Y3Ru3Ga (Cmcm) by phonons alone in r2SCAN, at 300 K => mean free path of electrons at 300 K in r2SCAN, with any correction for spin-orbit coupling 3.6 nm, phonon-limited resistivity at 300 K in r2SCAN, with any correction for spin-orbit coupling 72.26 μΩ cm
rhombohedral AlMg2B4O (R-3m, rhombohedral) by phonons alone in r2SCAN, at 300 K => mean free path of electrons at 300 K in r2SCAN, with any correction for spin-orbit coupling 66.6 nm, phonon-limited resistivity at 300 K in r2SCAN, with any correction for spin-orbit coupling 6.05 μΩ cm